Simulation summary

pristine monoclinic HfO₂(001), surface Hf atom (bonded to 4 O, and to O and C of the adsorbate; 0.7 Å below the adsorbate-free surface's top heavy atom) beside reacted AlMe2(OiPr) (split into C4H10AlO (on Hf and O) and CH3 (on Hf)), areal coverage of 0.95 per square nanometer; PBEsol ΔSCF on r2SCAN+rVV10 geometries (remark: its lab check passed, but had no case like this; the surface is metastable, as it has a lower form; its calibration, in a metal, may not carry over; other products may be lower; less sure for a transition metal in a compound); Hf 4f7/2 core ionization energy (relative to the vacuum level of the surface with no adsorbate, calibrated using one experimental peak): 21.82 eV